First-principles data

Q: What does DFT (r2SCAN) give for BaCoTeO6 (P312)?
A: The ρ_calc is 5.39 g/cm^3, the ΔE vs. competing phases is -28 meV per atom and the cohesive energy Ec is 4.58 eV/atom.